DFT results

1. amorphous SiO2 with 4.1 OH/nm², reaction [C4H10O3P]* + Mo(CO)6 → [C4H10O3P]Mo(CO)5* + CO at a full inhibitor layer of butylphosphonic acid (bound by BuPO3H2 + OH* → PC4H10O3* + H2O; 3.4 per nm²), less one molecule per cell,, 1.45 nm² cell, gas at 10 Pa: transition-state theory on optB88-vdW//r2SCAN+rVV10 (remark: not checked against measurements; an unconfirmed saddle; one patch of a glass that a learned potential made; the slab has a lower form; with estimated vibrations) kB T² d ln k/dT for the reaction from the adsorbed state at 250 °C 1.32 eV, log k (base 10, k in s⁻¹) for the surface reaction from the adsorbed state at 250 °C -0.4, log10 of the reverse rate constant in s⁻¹ at 250 °C 6.9, log10 of the reaction probability at 250 °C -5.8